A Pd_Si center in 4H-SiC (on the 2b site with 4 C neighbours at a mean 1.89 Å) was studied in DD-RSH-CAM, where its PL band width W(300 K) for electron capture by the 0 state equals 0.38 eV.